Computed values

Compound	Space group	Case	Functional	Result	experiment
Cs₂Al₂SO₃	R3̄m	-	DFT (PBE)	hole effective mass m_h* harmonically averaged over directions 1.881 m₀; isotropic shear modulus μ (Hill approximation) 34.56 GPa; VRH Young's modulus 88.00 GPa; maximum phonon frequency at Γ (simulation cell) 884.3 cm-1; Poisson's ratio (Voigt–Reuss–Hill average) 0.273; longitudinal wave velocity of the polycrystalline aggregate 5.287 km/s	-
SnTe5	-	sheet	DFT (PBEsol)	work function 4.87 eV	-
zinc monoxide (ZnO)	-	(101̄0) facet, slab thickness = 11.4 Å	HSE06@PBE	calculated band gap E_g 2.49 eV	bulk ZnO (P63mc): band gap = 3.4 eV (298 K)
Bi₄Te₃SSe₂	Pm	-	MACE-MPA-0+D3(BJ) (machine-learned potential)	compression modulus 31 GPa	-